Simulation summary

| Crystal | Space group | Functional | Remark | Result |
|---|---|---|---|---|
| Cs4InAsCl12 | P4/mmm | r2SCAN+rVV10 shifted to the HSE06 gap | - | calculated blueshift of the absorption onset from the bandgap 0.26 eV; optical absorption edge at 10 μm⁻¹ (direct transitions only) 2.24 eV; α at 589 nm (direct transitions only) 5.8 per μm; photovoltaic efficiency limit of a 0.5 μm film from direct optical transitions 20.6 % |
| Sr2ScPaO6 | P21/c | r²SCAN | - | energy above the convex hull 0.0 meV per atom; E_coh per atom 6.75 eV/atom; calculated density 6.24 g/cm3; E_form (SOC) -3.659 eV/atom |
| Ti5TaSn2 | I4/mmm | r²SCAN | - | formation energy -0.25 eV/atom |
| RbHo(SO4)2 | P-3 | r²SCAN | 4f levels left out | energy above the convex hull 19 meV per atom; calculated density 3.74 g/cm3 |
| Ti2CoPt | P4/mmm | r²SCAN | - | g(EF) 0.61 per eV per atom |
| Al2S3 | R-3c | r²SCAN | - | mean Bader effective charge QB of Al 2.37 e; mean Bader effective charge QB of S -1.58 e |
| ThIn3 | Pm-3m | r²SCAN | - | DOS at EF with SOC 0.59 per eV per atom |
| KLuSiS4 | P21 | r²SCAN | - | S 3p electron count per atom (filled states) 4.8; centre of gravity of the occupied S 3p states with respect to the top of the valence band -1.91 eV |
| Ba3Sr2In4 | P-3m1 | r²SCAN | - | elastic constant C11 43.7 GPa; elastic constant C12 16.1 GPa; elastic constant C13 6.1 GPa; elastic constant C33 43.0 GPa; elastic constant C44 11.8 GPa; elastic constant C14 -3.8 GPa |
| In2AlCrSe6 | C2/c | r²SCAN | - | mean Bader atomic volume of indium 20.7 Å^3; mean Bader atomic volume of aluminum 5.6 Å^3; mean Bader atomic volume of chromium 11.3 Å^3; mean Bader atomic volume of selenium 30.9 Å^3 |
| Y2Ag4Al3 | Fmmm | r²SCAN | - | volume-normalised absorption cross-section of a small spherical particle in water over 400–700 nm 16 μm²/μm³; volume-normalised absorption cross-section of a small spherical particle in water over 700–1350 nm 5.5 μm²/μm³ |
| Na2Co(NO3)4 | P21/c | r2SCAN+U | - | Co 3d electron count per atom (filled states) 7.2; centre of gravity of the occupied Co 3d states with respect to the top of the valence band -2.30 eV; N 2p electron count per atom (filled states) 1.8; centre of gravity of the occupied N 2p states with respect to the top of the valence band -7.91 eV; O 2p electron count per atom (filled states) 4.5; centre of gravity of the occupied O 2p states with respect to the top of the valence band -3.38 eV |
| C12H10CrO3S | P21 | r2SCAN+rVV10 | - | Cr 3d electron count per atom (filled states) 5.2; centre of gravity of the occupied Cr 3d states with respect to the top of the valence band -1.35 eV; H 1s electron count per atom (filled states) 0.7; centre of gravity of the occupied H 1s states with respect to the top of the valence band -5.95 eV; C 2p electron count per atom (filled states) 2.7; centre of gravity of the occupied C 2p states with respect to the top of the valence band -5.52 eV |
| Ga2Te3 | Cc | r2SCAN+SOC | - | valence-band spin splitting 0.00 meV; spin-splitting coefficient αVB 0.12 eV Å; CB spin splitting 24 meV |
| Sr2AmRuO6 | P21/c | r²SCAN | - | Am-projected spin moment magnitude from a calculation with spin-orbit coupling 4.54 μB; Ru-projected spin moment magnitude from a calculation with spin-orbit coupling 1.21 μB; net spin magnetisation including spin-orbit coupling 2.84 μB per formula unit |
| TlPbNpBr6 | Cc | r2SCAN+rVV10 | - | atomic volume 33.5 Å^3/atom |
| La2NiPd3Al4 | P-4m2 | r²SCAN | - | spectral width of the hyperbolic regime 0.00 eV; mean ε2 over 800–2500 nm (interband only, no Drude term) 39 |
| TlBa2MnCl8 | P-1 | HSE | - | max abs(m) in Mn atomic spheres 3.74 μB |
| C17H18Br2N2O | C2/c | r2SCAN+rVV10 | - | EFG tensor eigenvalue Vzz for O -17.3 ×10²¹ V/m²; η of the EFG at O 0.08; magnitude of CQ(O) 10.7 MHz; max. NQR freq. (O) 3.21 MHz; EFG tensor eigenvalue Vzz for N -11.0 ×10²¹ V/m²; η of the EFG at N 0.05 |
| Sr16Mn8O29 | P1 | r2SCAN+U | - | effective density of states at the valence band edge at 300 K 9.9e+20 cm^-3; energy separation to the next valence band of the same spin 0.12 eV; energy spacing ΔE between the α- and β-spin valence-band tops 0.01 eV |
| NaAg2LaCl6 | R-3 | r2SCAN+rVV10 | - | ΔE(VB1–VB2) 0.00 eV |
| CaLaInSn | Pmmm | r²SCAN | - | elastic constant C11 87.3 GPa; elastic constant C12 38.1 GPa; elastic constant C13 36.2 GPa; elastic constant C22 81.8 GPa; elastic constant C23 18.1 GPa; elastic constant C33 75.7 GPa |
| FrZnBr3 | C2/m | r2SCAN+rVV10 | - | shortest Zn–Br bond length 2.36 angstrom; shortest Fr–Br bond length 3.70 angstrom |
| LaMg3Ag2 | P6/mmm | r²SCAN | - | La 5d electron count per atom (filled states) 2.7; DOS-weighted average of E − EF over occupied La 5d states -1.38 eV; La 4f electron count per atom (filled states) 0.1; DOS-weighted average of E − EF over occupied La 4f states -1.27 eV; Ag 4d electron count per atom (filled states) 9.8; DOS-weighted average of E − EF over occupied Ag 4d states -5.21 eV |